Simulation summary

## W3TiN4 (Pm)
PBEsol+DMFT results
highest long-lived on-site d-electron moment in the paramagnetic (PM) phase: 0.000 Bohr magnetons
largest unscreened (instantaneous) d-shell local moment: 1.400 Bohr magnetons
quasiparticle mass enhancement: 1.008

## V4AlSnC2 (P-6m2)
HSE06 results
calculated E_gap: 0.0 eV

## half-Heusler MgCuSb (F-43m)
PBEsol results
electronic DOS in a window of about ±0.2 eV centered on the Fermi energy: 0.144 states/eV per atom
unscreened plasma energy averaged over polarisation directions: 2.866 eV
product of resistivity and electron mean free path, averaged over directions: 40.22 10⁻¹⁶ Ω m²

## Rb₂NaIrO₆ (Fm-3m)
LDA results
formation energy: -1.3 eV per atom